Within r2SCAN+rVV10, LiAcSb2 in P4/nmm is found to have a V/N of 28.4 Å³ per atom.
hexagonal Ba6SnN2Te in No. 187 was studied in r2SCAN+rVV10, where its V/N equals 33.0 Å³ per atom.
Within a learned potential, Reuss's bound at 300 K, on a structure that the potential relaxed and DFT didn't, monoclinic Nb3Co2B6 in No. 12 is found to have a Reuss bulk modulus at 300 K from a machine-learning interatomic potential of 274.2 GPa.
tetragonal SbF5 in No. 87 was studied in HSE06, where its calculated band gap Eg equals 6.30 eV.
Within r2SCAN, hexagonal YAgSi in No. 187 is found to have an enthalpy of formation of -0.55 eV per atom.
tetragonal KMg4BiAs2 in No. 99 was studied in r2SCAN, where its V/N equals 27.3 Å³ per atom.
Within r2SCAN+rVV10, orthorhombic Sc2Te3 in No. 70 is found to have a net magnetization of 0.00 μB per atom.
Within r2SCAN, TiGeO4 in I-4 is found to have a calculated smallest direct band-gap energy Eg,dir of 5.00 eV.
Within HSE06, Cs2NaGaP2 in Ibam is found to have a calculated smallest direct band-gap energy Eg,dir of 2.20 eV.
Os4Rh3B4 in Fmmm was studied in PBE, where its V/N equals 11.5 Å³ per atom.
rhombohedral KNaTa2O6 in No. 146 was studied in r2SCAN, where its V/N equals 12.5 Å³ per atom.
MS2-LiB was studied in r2SCAN+rVV10, where its crystallographic density Dx equals 1.33 g/cm3, its energy above the convex hull of competing phases equals 45 meV/atom, its cohesive energy equals 4.15 eV per atom and its DOS at the Fermi level equals 0.14 per eV per atom.
Sc2SnI2 in R-3m was studied in r2SCAN+rVV10, where its crystallographic density Dx equals 5.02 g/cm3, its energy above the convex hull of competing phases equals 16 meV/atom, its cohesive energy equals 4.07 eV per atom and its DOS at the Fermi level equals 0.19 per eV per atom.
orthorhombic Lu2Ni2Sn in No. 71 was studied in r2SCAN, where its enthalpy of formation equals -0.58 eV per atom.
cubic ScRh2Sb in No. 225 was studied in r2SCAN, where its net magnetization equals 0.00 μB per atom.
Within the Bethe-Salpeter equation (on r2SCAN's bands), trigonal ScBr3 in No. 162 is found to have a BSE binding energy of the lowest singlet exciton of 1.081 eV, an energy offset ΔE of the lowest optically bright exciton from the lowest singlet state of 154 meV, a total oscillator strength density of the lowest-lying bright exciton of 3.98 per nm³ and an exciton singlet–triplet splitting of 32.2 meV.
Within HSE06, cubic K8Li6Be6GeF30 in No. 200 is found to have a calculated smallest direct band-gap energy Eg,dir of 8.50 eV.
orthorhombic Sc3ReC4 in No. 71 (no spin) was studied in r2SCAN, where its V/N equals 11.6 Å³ per atom.
orthorhombic IrSiAs in No. 31 was studied in HSE06, where its calculated smallest direct band-gap energy Eg,dir equals 0.85 eV and its calculated fundamental gap including spin–orbit effects equals 0.28 eV.
Within r2SCAN, antiperovskite Sr3PbO is found to have a crystallographic density Dx of 5.85 g/cm3, an energy above the convex hull of competing phases of -46 meV/atom and a cohesive energy of 3.88 eV per atom.
Within r2SCAN+rVV10, CaV2O6 in C2/m is found to have a crystallographic density Dx of 3.26 g/cm3, an energy above the convex hull of competing phases of -4 meV/atom and a cohesive energy of 6.08 eV per atom.
Within r2SCAN+rVV10, monoclinic LiSbSi2O6 in No. 15 is found to have a crystallographic density Dx of 4.09 g/cm3 and a cohesive energy of 5.66 eV per atom.
tetragonal HgScI5 in No. 82 was studied in r2SCAN+rVV10, where its crystallographic density Dx equals 5.59 g/cm3, its energy above the convex hull of competing phases equals 79 meV/atom and its cohesive energy equals 2.63 eV per atom.
cubic Sm3Er3Tl2 in No. 229 was studied in PBEsol, quasi-harmonic to first order, where its direction-averaged linear CTE at 300 K from PBEsol equals 14.0 ppm/°C, its PBEsol mean coefficient of linear thermal expansion (CLTE) between 300 and 1000 K equals 14.3 ppm/°C, its thermodynamic Gruneisen parameter γth from PBEsol at T = 300 K equals 1.41 and its isochoric thermal pressure coefficient at 300 K calculated with the PBEsol functional equals 2.19 MPa/K.